DFT results

Task: estimate the PET-OMat-S (machine-learned potential) result for Cu2GeSSe2 (Cm).
Answer: volume per atom 21.1 Å^3/atom

Q: What does r²SCAN give for the La$_{2}$Se$_{3}$(100) surface (P2$_{1}$/m) (8.2-Å-thick slab)?
A: The VBM depth below vacuum is 5.39 eV.

Q: What does GGA-PBEsol give for the (001) surface of Hf2Sn (I4/mmm) (4.8 Å film)?
A: The DOS within ~0.2 eV of E$_{F}$ is 1.466 states/eV per atom.

Q: What does GGA-PBEsol give for HfTi$_{3}$N (Amm2)?
A: The volume per atom is 15.2 Å^3/atom.